1. adsorbed CH₃C(O)O on Mo(111): rev-vdW-DF2 closest O(ads)–Mo(surf) contact 2.13 angstrom, length of the longest C-H bond within the adsorbed species 1.10 angstrom, internal C-C bond length of the adsorbate 1.50 angstrom, length of the longest C-O bond within the adsorbed species 1.30 angstrom